DFT results

Calculations on InScN2 (#166) with PET-OMat-S+D3(BJ) (machine-learned potential) yield a volume of 12.0 Å³ per atom.
With PBE, we obtain for Zn2HgCd3S6 (#8) (uniaxially strained by +2.4% along [100]) a volume of 24.3 Å³ per atom.